dissociative electron ionisation of an isolated RuHCl3 molecule into RuHCl2⁺, atomic chlorine and 2 outgoing electrons by B2GP-PLYP-D3(BJ)//ωB97X-D3(BJ) (remark: not checked against measurements; a ground state's spin is unsure) -> reaction threshold energy from thermochemistry at 0 K 12.16 eV
gaseous VI, name: vanadium monoiodide by B2GP-PLYP-D3(BJ)//ωB97X-D3(BJ) (remark: not checked against measurements) -> IP_ad 7.15 eV